crystal & space group & functional & result \\
\hline
HgZn3Te4 & P-43m & the study of doping limits (r2SCAN, against HSE06's band edges) & p-type doping limit above the VBM -0.39 eV; n-type pinning energy below the CBM 0.26 eV \\
ordered Hg0.5Cd0.5Te & I-42d & the study of doping limits (r2SCAN+rVV10, against HSE06's band edges) & p-type doping limit above the VBM -0.29 eV; n-type pinning energy below the CBM -0.27 eV \\
Cu1 S3 Sc1 Sr1 & Cmcm & the study of doping limits (r2SCAN, against HSE06's band edges) & p-type doping limit above the VBM -0.38 eV; n-type pinning energy below the CBM 0.43 eV \\
C1 Hf2 N4 & P-3m1 & the study of doping limits (r2SCAN+rVV10, against HSE06's band edges) & p-type doping limit above the VBM 0.60 eV; n-type pinning energy below the CBM 0.70 eV \\
ordered ZnTe0.5S0.5 & R3m & the study of doping limits (r2SCAN, against HSE06's band edges) & p-type doping limit above the VBM -0.87 eV; n-type pinning energy below the CBM -0.16 eV \\
Ag1 Se2 Y1 & P-421m & the study of doping limits (r2SCAN, against HSE06's band edges) & p-type doping limit above the VBM -0.16 eV; n-type pinning energy below the CBM 0.86 eV; doping limit (lesser of n-type and p-type) -0.16 eV \\
ordered In0.5Al0.5S & C2/c & the study of doping limits (r2SCAN, against HSE06's band edges) & p-type doping limit above the VBM 0.99 eV \\
ordered Mg0.4Zn0.6Te0.2S0.8 & R3m & the study of doping limits (r2SCAN, against HSE06's band edges) & p-type doping limit above the VBM -1.07 eV; n-type pinning energy below the CBM -0.03 eV \\
ordered In0.0625Ga0.9375As & P3m1 & the study of doping limits (r2SCAN, against HSE06's band edges) & p-type doping limit above the VBM -0.98 eV; n-type pinning energy below the CBM -0.29 eV \\
RbY2AsTe2 & P63/mmc & the study of doping limits (r2SCAN+rVV10, against HSE06's band edges) & p-type doping limit above the VBM -0.15 eV; n-type pinning energy below the CBM -1.16 eV \\
Cu1 Rb1 Te1 & P63/mmc & the study of doping limits (r2SCAN+rVV10, against HSE06's band edges) & p-type doping limit above the VBM -1.06 eV; n-type pinning energy below the CBM 1.10 eV \\
Cs2 Nd1 S4 Sc1 & P2/c & the study of doping limits (r2SCAN+rVV10, against HSE06's band edges) & p-type doping limit above the VBM 0.15 eV; n-type pinning energy below the CBM -0.60 eV; max(n-type doping limit below CBM, p-type doping limit above VBM) 0.15 eV \\
hexagonal BaTiO3 & P63/mmc & the study of doping limits (r2SCAN, against HSE06's band edges) & p-type doping limit above the VBM 1.35 eV; n-type pinning energy below the CBM -0.85 eV \\
As1 Nd1 O1 Zn1 & R-3m & the study of doping limits (r2SCAN, against HSE06's band edges) & p-type doping limit above the VBM -0.97 eV; n-type pinning energy below the CBM 0.59 eV \\
Pb3CdS4 & R-3m & the study of doping limits (r2SCAN+rVV10, against HSE06's band edges) & p-type doping limit above the VBM -0.65 eV; n-type pinning energy below the CBM 0.13 eV \\
Cs1 Sb1 Sr1 & P4/nmm & the study of doping limits (r2SCAN+rVV10, against HSE06's band edges) & p-type doping limit above the VBM 0.62 eV; n-type pinning energy below the CBM -0.51 eV; max(n-type doping limit below CBM, p-type doping limit above VBM) 0.62 eV \\
sulvanite-type copper vanadium telluride & P-43m & the study of doping limits (r2SCAN, against HSE06's band edges) & p-type doping limit above the VBM -0.31 eV; n-type pinning energy below the CBM -0.15 eV \\
Bi1 O12 Tb7 & Pa-3 & the study of doping limits (r2SCAN, against HSE06's band edges) & p-type doping limit above the VBM 0.60 eV; n-type pinning energy below the CBM 1.85 eV \\
CuAlI4 & P-42c & the study of doping limits (r2SCAN+rVV10, against HSE06's band edges) & p-type doping limit above the VBM -0.07 eV; n-type pinning energy below the CBM 2.33 eV \\
Al3 C3 Y1 & P63/mmc & the study of doping limits (r2SCAN+rVV10, against HSE06's band edges) & p-type doping limit above the VBM -0.05 eV; n-type pinning energy below the CBM -1.18 eV \\
Ge3 Li4 Mg4 Se12 & Pc & the study of doping limits (r2SCAN, against HSE06's band edges) & p-type doping limit above the VBM 1.20 eV; n-type pinning energy below the CBM 1.08 eV; doping limit (lesser of n-type and p-type) 1.08 eV \\
Ga2SbAs & I-42d & the study of doping limits (r2SCAN+rVV10, against HSE06's band edges) & p-type doping limit above the VBM -0.86 eV; n-type pinning energy below the CBM -0.18 eV \\
Ba2HfSe4 & Cmce & the study of doping limits (r2SCAN+rVV10, against HSE06's band edges) & p-type doping limit above the VBM 0.14 eV; n-type pinning energy below the CBM -0.67 eV \\
ordered Ge0.375Si0.625 & Pmma & the study of doping limits (r2SCAN+rVV10, against HSE06's band edges) & p-type doping limit above the VBM -1.57 eV; n-type pinning energy below the CBM -1.10 eV \\
Au1 K1 O1 & I4/mmm & the study of doping limits (r2SCAN, against HSE06's band edges) & p-type doping limit above the VBM 0.04 eV; n-type pinning energy below the CBM 0.22 eV \\
scandium(III) telluride & R-3c & the study of doping limits (r2SCAN+rVV10, against HSE06's band edges) & p-type doping limit above the VBM -0.13 eV; n-type pinning energy below the CBM 0.10 eV \\
Ag2CuTaS4 & P-42m & the study of doping limits (r2SCAN, against HSE06's band edges) & p-type doping limit above the VBM -0.08 eV; n-type pinning energy below the CBM 1.13 eV \\
ordered Sn0.1Si0.9 & I-4 & the study of doping limits (r2SCAN, against HSE06's band edges) & p-type doping limit above the VBM -1.29 eV; n-type pinning energy below the CBM -1.04 eV \\
tin(IV) selenide & Pnma & the study of doping limits (r2SCAN+rVV10, against HSE06's band edges) & p-type doping limit above the VBM 0.35 eV; n-type pinning energy below the CBM -0.70 eV \\
copper indium telluride & Pmc21 & the study of doping limits (r2SCAN+rVV10, against HSE06's band edges) & p-type doping limit above the VBM -0.30 eV; n-type pinning energy below the CBM 0.25 eV \\
Ba1 Er2 Se4 & Pnma & the study of doping limits (r2SCAN+rVV10, against HSE06's band edges) & p-type doping limit above the VBM -0.64 eV; n-type pinning energy below the CBM -1.02 eV \\
ordered In0.5Ga0.5Sb & Pmc21 & the study of doping limits (r2SCAN+rVV10, against HSE06's band edges) & p-type doping limit above the VBM -0.93 eV; n-type pinning energy below the CBM -0.44 eV \\